Task: estimate the r2SCAN+rVV10 result for C13H13FN2OS (P-1).
Answer: effective hole mass along a direction 8 degrees from the crystallographic b axis 3.4 m_e, hole effective mass at 19° from [10−1] 9.2 m_e and hole effective mass at 21° from [111] 24 m_e

Q: What does r²SCAN give for trigonal BiCrPoO6 (P-31c)?
A: The ab-plane hole mass is 2.7 m_e and the c-axis hole mass m_h,c is 10 m_e.

Q: What does r²SCAN give for n = 2 Ruddlesden–Popper phase SrPr2Al2O7?
A: The ab-plane hole mass is 0.96 m_e.

Task: estimate the r2SCAN+rVV10 result for C9H12N4O (P-1).
Answer: effective hole mass along a direction 15 degrees from the crystallographic b axis 3.5 m_e, hole effective mass at 26° from [1−11] 7.3 m_e and hole effective mass at 17° from the c* axis 21 m_e

Q: What does r²SCAN give for monoclinic Sr2Al2SiO7 (P2_1)?
A: The m* of holes at 5° from the a-axis is 4.0 m_e, the hole effective mass along [010] is 5.6 m_e and the hole effective mass at 5° from the c* axis is 48 m_e.

Task: estimate the r²SCAN result for K2BaCd2O4 (C2/m).
Answer: hole effective mass along [010] 2.6 m_e, hole effective mass at 4° from the c* axis 5.0 m_e and m* of holes at 4° from the a-axis 9.6 m_e

Q: What does r²SCAN give for rhombohedral Li2CaPbCl6 (R3)?
A: The ab-plane hole mass is 3.2 m_e and the c-axis hole mass m_h,c is 26 m_e.

Task: estimate the r2SCAN+rVV10 result for triclinic C12H20N4O12P4 (P-1).
Answer: effective hole mass along a direction 12 degrees from the crystallographic b axis 12 m_e and valence-band hole effective mass at an angle of 20° to the reciprocal axis a* 25 m_e

Task: estimate the r2SCAN+rVV10 result for trigonal BaSr2S3 (P-3m1).
Answer: ab-plane hole mass 0.94 m_e and c-axis hole mass m_h,c 1.0 m_e

Q: What does r2SCAN+U give for triclinic CrTiO3 (P1)?
A: The m* of holes at 2° from the a-axis is 5.0 m_e and the hole effective mass at 18° from the c* axis is 10 m_e.

Q: What does r²SCAN give for monoclinic Eu2SiS4 (P2_1/m)?
A: The hole effective mass along [010] is 26 m_e.

Q: What does r²SCAN give for Bi2W2O9 (Pbcn)?
A: The m_h* (∥ a) is 2.0 m_e, the c-axis hole mass m_h,c is 4.2 m_e and the hole effective mass along [010] is 4.3 m_e.

Task: estimate the r²SCAN result for ScOF (P21/c).
Answer: hole effective mass m_h* normal to the (001) plane 1.3 m_e, hole effective mass along [010] 5.6 m_e and m_h* (∥ a) 27 m_e

Task: estimate the r2SCAN+rVV10 result for C24H20N4O4 (P-1).
Answer: m_h at 13° to [001] 0.92 m_e, hole effective mass at 14° from the normal to the ac plane 8.2 m_e and valence-band hole effective mass at an angle of 10° to the reciprocal axis a* 36 m_e

Q: What does r²SCAN give for Sr2AmO4 (Pbam)?
A: The c-axis hole mass m_h,c is 2.1 m_e and the hole effective mass along [010] is 20 m_e.

Task: estimate the r2SCAN+rVV10 result for rhombohedral Sc(HCO2)3 (R-3c).
Answer: ab-plane hole mass 3.4 m_e and c-axis hole mass m_h,c 2.4 m_e